First-principles data

We ran r2SCAN+rVV10 on a shorted capacitor of wurtzite Ga0.67Sc0.33N (0001) between Ru-ended RuAl(001) electrodes (8 cation planes thick, ordered alloy with zigzag chains of the rarer cation, CsCl-type RuAl strained to fit the film, single domain, at the interface that the polarization points toward) (remark: not checked against measurements; an interface reacted) and found that its N_contacts/A for N(film)–Al(electrode) is 1.2 per nm², its minimum distance between N in the film and Al in the electrode is 1.98 angstrom, its average N–Al contact length (N in the film, Al in the electrode) is 1.98 angstrom, its N_contacts/A for N(film)–Ru(electrode) is 11.7 per nm², its minimum distance between N in the film and Ru in the electrode is 2.02 angstrom and its average N–Ru contact length (N in the film, Ru in the electrode) is 2.32 angstrom.